Calculated properties

amorphous SiO2 with 4.1 Si-CH3 per nm², C atom (in a molecule with no bond to the surface; bonded to 2 H, N and C; one of 4 alike) of intact adsorbed Hf(NEtMe)4, coverage 0.69 per nm² by r²SCAN on r²SCAN+rVV10 geometries (remark: one small patch, and a learned potential made the glass) → Bader charge of C (ground state) 0.39 e, Bader charge of C (with the core hole, counting its charge) -0.74 e, adsorbate's gain of Bader electrons with the core hole (which overstates the charge transfer) 0.04, range of the initial-state C 1s shifts over the like atoms (highest less lowest) 0.13 eV